{"compound": "monoclinic Cu7InO4", "space_group": "C2/m, monoclinic", "system": "+1.2% equibiaxial strain in (001)", "method": "PBE", "calculated direct gap Eg,dir [eV]": 0.671}